DFT results

r²SCAN+rVV10 run on non-crystalline SiCN hydrogenated to 21 at.% H (cell formula Si46N32C26H28), one H2 molecule, site: one cell's bottleneck, ring: 9 Si, 4 C, 5 N, center to nearest atom of undisturbed glass: 1.55 Å, shortest contact: H–H 1.71 Å (remark: the glass is a bond-switching model; for the intact gas, which may also react with the glass) finished: hop distance over the barrier = 5.6 Å, maximum net displacement of a glass atom in the jump over the barrier = 0.1 Å, barrier height of that single hop above the higher of its two minima, at coarser numerical settings = 0.72 eV, ΔE‡ for that one hop from the deeper to the shallower site (coarser settings) = 1.00 eV
r²SCAN+rVV10 run on low-density SiO2 glass, one HF molecule, at one supercell's bottleneck, with a closest H–O contact of 2.25 Å and its centre 2.9 Å from the nearest atom of the empty host (remark: the glass is a bond-switching model; a lower path may be missing) finished: hop distance over the barrier = 1.1 Å, maximum net displacement of a glass atom in the jump over the barrier = 0.2 Å, barrier height of that single hop above the higher of its two minima, at coarser numerical settings = 0.09 eV, ΔE‡ for that one hop from the deeper to the shallower site (coarser settings) = 0.09 eV
r²SCAN+rVV10 run on a-Si4O5N2, one Xe atom, single-cell bottleneck in a ring containing 8 silicon, 3 nitrogen and 5 oxygen atoms, center-to-nearest-atom distance 1.74 Å in the pristine glass, closest approach 2.68 Å between Xe and O (remark: a learned potential made the glass) finished: hop distance over the barrier = 6.7 Å, maximum net displacement of a glass atom in the jump over the barrier = 0.3 Å, barrier height of that single hop above the higher of its two minima, at coarser numerical settings = 2.12 eV, ΔE‡ for that one hop from the deeper to the shallower site (coarser settings) = 2.35 eV
r²SCAN+rVV10 run on borophosphosilicate glass with three B and two P to 14 Si (modelled as Si28B6P4O75), one He atom, at one cell's bottleneck, in a ring of 7 Si, 1 B, 3 P and 11 O atoms, centred 2.42 Å from the nearest atom of the undisturbed glass, closest contact He to O 2.48 Å (remark: the glass is a bond-switching model) finished: hop distance over the barrier = 4.0 Å, maximum net displacement of a glass atom in the jump over the barrier = 0.2 Å, barrier height of that single hop above the higher of its two minima, at coarser numerical settings = 0.09 eV, ΔE‡ for that one hop from the deeper to the shallower site (coarser settings) = 0.15 eV
r²SCAN+rVV10 run on Si40O40N18C10H14 model of amorphous SiOCN with 11 at.% hydrogen, one CO2 molecule, at one cell's bottleneck, in a ring of 8 Si, 2 C, 1 N and 5 O atoms, centred 1.86 Å from the nearest atom of the undisturbed glass, closest contact C to H 2.35 Å (remark: the glass is a bond-switching model; for the intact gas, which may also react with the glass) finished: hop distance over the barrier = 4.4 Å, maximum net displacement of a glass atom in the jump over the barrier = 0.9 Å, barrier height of that single hop above the higher of its two minima, at coarser numerical settings = 0.21 eV, ΔE‡ for that one hop from the deeper to the shallower site (coarser settings) = 1.21 eV
r²SCAN+rVV10 run on a-SiC:H with 42 at.% H (modeled as Si40C44H60), one N2 molecule, at one supercell's bottleneck, with a closest N–H contact of 2.06 Å and its centre 1.63 Å from the nearest atom of the empty host (remark: the glass is a bond-switching model; the top is approximate, as no saddle converged) finished: hop distance over the barrier = 4.4 Å, maximum net displacement of a glass atom in the jump over the barrier = 0.5 Å, barrier height of that single hop above the higher of its two minima, at coarser numerical settings = 0.49 eV, ΔE‡ for that one hop from the deeper to the shallower site (coarser settings) = 0.77 eV
r²SCAN+rVV10 run on organosilicate glass (SiCOH) with one methyl group to each Si (modelled as Si22C22O33H66), one Ar atom, at one cell's bottleneck, centred 1.78 Å from the nearest atom of the undisturbed glass, closest contact Ar to H 2.56 Å (remark: the glass is a bond-switching model) finished: hop distance over the barrier = 1.0 Å, maximum net displacement of a glass atom in the jump over the barrier = 2.9 Å, barrier height of that single hop above the higher of its two minima, at coarser numerical settings = 0.00 eV, ΔE‡ for that one hop from the deeper to the shallower site (coarser settings) = 0.40 eV
r²SCAN+rVV10 run on amorphous organosilica (SiCOH) with a quarter of its siloxane linkages replaced by Si-CH2-Si (represented by Si32C16O48H32), one triplet O2 molecule, at the diffusion bottleneck of one model cell, within a ring of 7 silicon, 1 carbon and 6 oxygen atoms, centred 2.02 Å from the nearest atom of the undistorted glass, with a closest contact of 2.19 Å between O and H (remark: the glass is a bond-switching model; the search can miss sites where the gas takes an electron or reacts) finished: hop distance over the barrier = 5.1 Å, maximum net displacement of a glass atom in the jump over the barrier = 1.5 Å, barrier height of that single hop above the higher of its two minima, at coarser numerical settings = 0.79 eV, ΔE‡ for that one hop from the deeper to the shallower site (coarser settings) = 1.03 eV